First-principles data

According to PBE0-D3(BJ)//ωB97X-D3(BJ), the gas-phase dissociative ionization e⁻ + GeMe3(O2CH) → GeMe2(O2CH)⁺ + CH3 + 2 e⁻ (remark: not checked against measurements) has a thermochemical reaction threshold ΔE(0 K) of 9.44 eV.